Crystal & Space group & System & Method & Remark & Result \\
\hline
amorphous In-Ga oxide (In:Ga = 2:1) & - & In atom (bonded to 4 O; to 5 O without the defect; 3.47 Å from the defect) at interstitial H (charge -1; as H on metal; nearest metals In at 1.8 Å, In at 2.0 Å, Ga at 2.7 Å, In at 3.5 Å and In at 3.6 Å) & r2SCAN & not checked against measurements; a learned potential made the glass; usually not the lowest form at this charge; includes a lasting rearrangement of the glass; without the cell's charged background, about 0.2 eV higher per unit of positive charge; with the core hole its sign may differ & initial-state In 1s binding-energy shift (relative to its element's mean in the defect-free film) 0.60 eV; initial-state In 1s binding-energy shift (relative to the same atom without the defect) 0.56 eV \\
single gold adatom supported on monolayer SnS$_2$ in the 1T phase & - & - & rev-vdW-DF2 & the same calculation in r2SCAN+rVV10 missed its lab check on barriers & hopping diffusion barrier in the easiest direction 0.609 eV \\
transition state of the gas-phase ligand exchange Cu(dmap)2 + Zn(C2H5)2 → Cu(C2H5)(dmap) + Zn(C2H5)(dmap) & - & doublet path; dmap: 1-dimethylamino-2-propoxide & ωB97X-D3(BJ) & - & Zn-O distance (forming bond) 2.02 Å; Zn-O Mayer bond order (forming bond) 0.29 \\
bilayer of SnSSe (S-Sn-Se from the bottom) on SnSSe (Se-Sn-S from the bottom) in AcB CaB stacking & - & stacking listed bottom to top, anions in uppercase & rev-vdW-DF2 & not checked against measurements & calculated band gap 0.7 eV \\
zinc-blende GaP & F-43m & Ag on Ga's site, net spin 1 μB at charge -1 and 0 μB at charge -2 & HSE06 & - & transition level above valence band (-1/-2) 0.84 eV; transition level below conduction band (-1/-2) 1.42 eV \\
amorphous InGaO_x (In/Ga = 1/1) & - & O atom (bonded to 2 In and 1 Ga; 3.68 Å from the defect) at an O vacancy (charge 0; the missing O was bonded to 1 In and 2 Ga; nearest metals In at 1.5 Å, Ga at 1.8 Å, Ga at 2.5 Å, Ga at 3.0 Å and Ga at 3.6 Å) & r2SCAN & such values missed their lab check; a learned potential made the glass & quadrupole coupling C_Q of ¹⁷O 4.14 MHz; field-gradient asymmetry η 0.56 \\
a free-standing (001) film of 6 cation layers cut from monoclinic (P21/c) Hf0.5Zr0.5O2 & - & Hf and Zr in alternate planes, 2×1 cell, bare, doped with 1 Y for Hf and 1 interstitial H per 53 Å² cell, dopants in the second cation layer at the face with the lower vacuum level before doping & LDA on r²SCAN+rVV10 geometries & the same calculation in r2SCAN+rVV10 missed its lab check; includes a move of the H to the surface & segregation energy from the film's middle (negative if favorable) -0.807 eV per Y \\
hydroxylated α-cristobalite SiO$_2$(101) (single silanols, 4.9 OH/nm²) & - & band of the antisymmetric C-H stretch of CH3 bonded to Hf (2 modes per cell) at the reacting site after the step O-H* + Hf(MeCp)2Me(OMe) → O-Hf(MeCp)Me(OMe)* + MeCpH, 1.6 nm² surface cell & r²SCAN+rVV10 & such values missed their lab check in r2SCAN+rVV10; the product may have lower forms & harmonic wavenumber (intensity-weighted mean) 3072 cm-1; anharmonic wavenumber (Morse estimate) 2942 cm-1; harmonic wavenumber with D in place of H 2269 cm-1 \\
lone Zr adatom at a square-microfaceted A step on Pd(111) & - & - & transition-state theory on PBEsol & the same calculation in r2SCAN+rVV10 missed its lab check on barriers; the adatom is metastable, as it's lower once it enters or rearranges the surface & rate per path of descending the step by a hop (25 °C) 6.9e-11 s⁻¹; rate per path of descending the step by a hop (100 °C) 2.3e-06 s⁻¹; rate per path of descending the step by a hop (250 °C) 0.34 s⁻¹; rate per path of descending the step by a hop (400 °C) 250 s⁻¹ \\
H abstraction from adsorbed AlH$_3$(N(CH$_3$)$_3$) to give adsorbed AlH$_2$(N(CH$_3$)$_3$) and adsorbed H on Ru(0001) with 11.8 F nm⁻² preadsorbed & - & supercell area of 1.02 nm² & optB88-vdW//rev-vdW-DF2 & the same calculation in rev-vdW-DF2 missed its lab check on clean surfaces' barriers; an adsorbed state may be short-lived; it may split as it lands; the saddle has no imaginary mode on a rigid slab; the saddle is mainly another motion than the bond's breaking & activation barrier from the adsorbed reactant 0.00 eV \\
reaction SiCl4* → SiCl3* + Cl* on Si-terminated C54-TiSi2(111) precovered with 3.3 (Cp) per nm² & - & supercell area of 1.82 nm² & optB88-vdW//rev-vdW-DF2 & the same calculation in rev-vdW-DF2 missed its lab check on clean surfaces' barriers; the clean surface's cell may differ in width & energy of the transition state less that on the clean surface, both relative to the gas 0.33 eV \\
anatase TiO$_2$ (I41/amd) doped with Ce on 3.12% of the Ti sites (9.1×10²⁰ cm⁻³) & - & periodic charge-neutral doping, pristine r2SCAN lattice constants, SOC not included & TASK on r²SCAN geometries & not checked against measurements & shift on doping of the lowest level into which the valence band edge splits -0.152 eV; spectral weight of the lowest level into which the valence band edge splits 11 %; shift on doping of the second-lowest level into which the valence band edge splits 0.019 eV; spectral weight of the second-lowest level into which the valence band edge splits 79 % \\